DFT results

- HgZnSe2 (space group R-3m): DFT-PBEsol (remark: without LO-TO splitting) highest optical phonon frequency at Γ 152 cm^-1
- IrPtSi2 (space group #25): PET-OMat-S (machine-learned potential) (remark: without LO-TO splitting) highest optical phonon frequency at Γ 370 cm^-1
- NW (space group #194): PET-OMAD-S (machine-learned potential) (remark: without LO-TO splitting) highest optical phonon frequency at Γ 609 cm^-1
- Cd4HgS3Se2 (space group #160): Stillinger-Weber (force field) (remark: without LO-TO splitting) highest optical phonon frequency at Γ 370 cm^-1